Computed values

According to GGA-PBEsol, a single Cl adatom on the Ir(111) surface (remark: not checked against measurements) has an adsorption energy relative to the free atom (negative = bound) of -3.317 eV.

At the r2SCAN+rVV10 level, a single Al adatom on the Ni(111) surface (remark: this method missed its lab check on metal adatoms) shows an adsorption energy relative to the free atom (negative = bound) of -4.153 eV.

According to RPBE, a single W adatom on Ru(0001) covered by one pseudomorphic Ir layer (remark: the same calculation in r2SCAN+rVV10 missed its lab check on metal adatoms; the added element's arrangement is assumed) has an adsorption energy relative to the free atom (negative = bound) of -6.116 eV.

At the r2SCAN+rVV10 level, one H adatom on a bare (001)-oriented surface of the tetragonal W2N polymorph with the β-Mo2N crystal structure (remark: not checked against measurements; the slab's magnetism may be an artefact; the surface is metastable, as it has a lower form) shows an adsorption energy relative to the free atom (negative = bound) of -3.079 eV.